## Ag-substituted θ-CuAl2(001) (Al-terminated, one Al → Ag, site depth 4.7 Å)
rev-vdW-DF2 results
height of the silver atom over the uppermost atoms of the pristine surface: -4.67 angstrom
displacement Δr of Ag from its nominal lattice site: 0.16 angstrom
d_min(Ag–Al): 2.66 angstrom
d_min(Ag–Cu): 2.68 angstrom
q_Bader(Ag): -0.66 e
maximum atomic displacement d_max in the host: 0.10 angstrom